First-principles data

DFT (PBEsol) gives NpNi$_{2}$Si$_{2}$ (I4/mmm) ((110) in-plane biaxial strain of +2.25%, no out-of-plane cell relaxation) (remark: doubtful) a minimum first-shell distance around Si of 2.313 Å.
r2SCAN meta-GGA gives Ge13SiC2 (Cm) a minimum first-shell distance around Si of 2.343 Å and a longest Si bond length in the first coordination shell of 2.416 Å.
r2SCAN meta-GGA predicts that Zr$_{4}$Ta$_{2}$SiC$_{4}$ (C2/m) has a minimum first-shell distance around Si of 2.400 Å and a longest Si bond length in the first coordination shell of 2.533 Å.
DFT (PBEsol) gives SnGe$_{4}$Si$_{7}$ (Cm) a minimum first-shell distance around Si of 2.337 Å and a longest Si bond length in the first coordination shell of 2.554 Å.
r2SCAN meta-GGA predicts that Sn5SiC4 (Cm) has a minimum first-shell distance around Si of 2.778 Å and a longest Si bond length in the first coordination shell of 3.540 Å.
r2SCAN meta-GGA gives monoclinic Pt$_{3}$Si a minimum first-shell distance around Si of 2.341 Å and a longest Si bond length in the first coordination shell of 2.513 Å.
r2SCAN meta-GGA gives ScRhCoSi$_{2}$ (C2) a minimum first-shell distance around Si of 2.220 Å and a longest Si bond length in the first coordination shell of 2.375 Å.
r2SCAN meta-GGA predicts that Rb2Si2Se5 (C2/c) has a minimum first-shell distance around Si of 2.178 Å and a longest Si bond length in the first coordination shell of 2.319 Å.
r2SCAN meta-GGA gives moganite (SiO2) (C2/c) a minimum first-shell distance around Si of 1.611 Å and a longest Si bond length in the first coordination shell of 1.622 Å.
r2SCAN meta-GGA gives CrSi (P2$_{1}$/c) a minimum first-shell distance around Si of 2.365 Å and a longest Si bond length in the first coordination shell of 3.012 Å.
r2SCAN meta-GGA gives Si$_{3}$Ge$_{4}$ (C2/m) a minimum first-shell distance around Si of 2.349 Å and a longest Si bond length in the first coordination shell of 2.408 Å.
r2SCAN meta-GGA gives Ge3Si (C2/m) a minimum first-shell distance around Si of 2.360 Å and a longest Si bond length in the first coordination shell of 2.420 Å.